DFT results

At the r2SCAN level, Cs2Hg3I6Br2 (Cm) shows a magnetization M of 0.00 μB/atom.
According to PBE, NaMnO4 (No. 152) has a magnetization M of 0.00 μB/atom.
According to r2SCAN, Na2Fe3O6 (No. 12) has a magnetization M of 0.00 μB/atom.
At the r2SCAN level, CaBe(OH)4 (No. 9) shows a magnetization M of 0.00 μB/atom.